r²SCAN predicts that a Ga atom (with a share of the trapped electrons; neighbours O at 1.84, 1.87 and 1.89 Å; nearest metal In at 2.82 Å; 1.68 Å from the defect) at an O vacancy (charge 0; the missing O was bonded to 1 In and 2 Ga; nearest metals Ga at 1.7 Å, In at 1.9 Å, Ga at 2.4 Å, In at 3.3 Å and Ga at 3.4 Å) in a-InGaZnO4 (cooling rate 3 K/ps) (remark: a learned potential made the glass) has a gain of s electrons in the atom's sphere (relative to the same atom without the defect) of 0.07.